CrAl₇ (Fm-3m), V_Cr× center, 32-atom cell, Al-rich by mBEEF -> formation energy 0.3 eV
Mo₃WRu₁₀Cu₂ (Imm2) by PBEsol -> volume 14 Å³ per atom
cubic perovskite strontium manganese trioxide by PBEsol+DMFT -> largest lasting moment of a d shell in the paramagnet 2.915 μB, largest instantaneous moment of a d shell 3.124 μB
TiRh5Zn2 (I4/mmm), (100) surface, 3.9 Å film by HSE06 -> density of states within about 0.2 eV of the Fermi level 0.630 states/eV per atom
PdNiCu₂ (R-3m), (10-10) surface, 5.2 Å film by HISS (remark: doubtful: it includes the strain energy of another functional's geometry) -> surface energy 1.4 J/m²
Zr₄IrPt (P4/mcc), V_Ir× center, 24-atom cell by r2SCAN+SOC (remark: doubtful: the average over energy may be far from the value at the Fermi level itself, and can even change the other way) -> density of states within about 0.4 eV of the Fermi level 1.154 states/eV per atom
laitakarite (Bi₄Se₃), Zr_Bi center (6-fold site), 1 in 16 by r2SCAN+D3(BJ) -> lattice constant a 4.274 Å, lattice constant c 40.45 Å, mean distance from the doped site to its 6 nearest neighbours 2.748 Å, change in volume per atom -0.422 %
Cu₂SnCl₆ (R3), two-dimensional structure, 2 layers by HISS -> computed smallest direct gap 3.051 eV, hole mass (harmonic mean over directions) 1.595 m_e